DFT results

Formula; Symmetry; Method; Result
Ba3InB9O18; P63/m, No. 176; r2SCAN shifted to the HSE06 gap; "refractive index n (λ → ∞) 1.68; ε_∞ 2.81; real refractive index (589 nm) 1.69; long-wavelength Δn 0.083; optical birefringence at 589 nm 0.086; Abbe number (ν_d) 69"
KNaPdTe2; Cmc21, No. 36; r2SCAN+rVV10; "conduction-band density-of-states effective mass 2.2 m_e; N_c at 300 K 8.3e+19 cm⁻³; energy of the next conduction band above the lowest one 0.16 eV; effective mass of a hole (m*_h) 1.1 m_e; valence band DOS mass 1.5 m_e; VB effective density of states at 300 K 4.6e+19 cm⁻³"
PtTiO4; I41md, No. 109; r²SCAN; heat of formation -1.96 eV per atom
Ti4RhPd; Cmmm, No. 65; r²SCAN; "Ti 3d orbital occupancy per atom 2.9; occupied Ti 3d band center relative to the Fermi level -1.58 eV; Rh 4d orbital occupancy per atom 8.3; occupied Rh 4d band center relative to the Fermi level -3.26 eV; Pd 4d orbital occupancy per atom 9.2; occupied Pd 4d band center relative to the Fermi level -4.23 eV"
NbMn4Rh; F-43m, No. 216; r²SCAN; "interband contribution to ε_2 at 0.5 eV 57; interband contribution to ε_2 at 0.75 eV 61; interband contribution to ε_2 at 1 eV 56; interband contribution to ε_2 at 1.25 eV 45; interband contribution to ε_2 at 1.5 eV 42; interband contribution to ε_2 at 2 eV 32"
Y2Zn6Ge3; P-62m, No. 189; r²SCAN; "ħω_p 2.20 eV; rms Fermi velocity ⟨v_F²⟩^(1/2) 4.64 ×10⁵ m/s; ρ·λ 49.6 ×10⁻¹⁶ Ω m²; smallest principal plasma frequency 2.01 eV; largest intraband plasma frequency 2.54 eV; ρ_0λ along the best axis 38.4 ×10⁻¹⁶ Ω m²"
InCrF6; C2/m, No. 12; r2SCAN+U+rVV10; "magnitude of the Cr quadrupole coupling constant 4.58 MHz; frequency of the uppermost Cr NQR line 2.30 MHz"
Ru2PdAl3; P4/mmm; r²SCAN; "main component V_zz of the EFG tensor at Ru 2.33 ×10²¹ V/m²; EFG asymmetry parameter η at the Ru site 0.00; magnitude of the Ru quadrupole coupling constant 25.9 MHz; frequency of the uppermost Ru NQR line 7.77 MHz; main component V_zz of the EFG tensor at Pd -7.26 ×10²¹ V/m²; EFG asymmetry parameter η at the Pd site 0.00"
Ti2VSn; Ama2, No. 40; r²SCAN; heat of formation -0.27 eV per atom
BaSbSe2F; P-1, No. 2; r2SCAN+rVV10 shifted to the HSE06 gap; "refractive index n (λ → ∞) 2.54; ε_∞ 6.47; real refractive index (589 nm) 2.99; long-wavelength Δn 0.326; optical birefringence at 589 nm 0.614; optical absorption edge at 1 μm⁻¹ (direct transitions only) 2.16 eV"
Fe2RuGe; Pmmm; r²SCAN; "interband contribution to ε_2 at 3 eV 17; interband contribution to ε_2 at 5 eV 8.1"
FeRh2Zn; P4/mmm, No. 123; r²SCAN; "real part of the dielectric function at 633 nm -3.3; imaginary permittivity ε″ at 633 nm 33"
Zr2TiSe4; C2/m, No. 12; r²SCAN; "main component V_zz of the EFG tensor at Zr -5.40 ×10²¹ V/m²; EFG asymmetry parameter η at the Zr site 0.15; magnitude of the Zr quadrupole coupling constant 23.0 MHz; frequency of the uppermost Zr NQR line 6.86 MHz; main component V_zz of the EFG tensor at Ti -4.95 ×10²¹ V/m²; EFG asymmetry parameter η at the Ti site 0.83"
RbAuI2Br6; P-1; r2SCAN+rVV10; "Au–Br nearest-neighbor distance 2.45 Å; I–Br nearest-neighbor distance 2.62 Å; Rb–Br nearest-neighbor distance 3.39 Å"
Ac2TiVO6; P21/c, No. 14; r2SCAN+U; "theoretical E_g^dir 0.95 eV; theoretical band gap with SOC 0.95 eV"
CsInPo2; I4/mcm; r2SCAN+rVV10; "theoretical E_g^dir 1.53 eV; theoretical band gap with SOC 0.45 eV"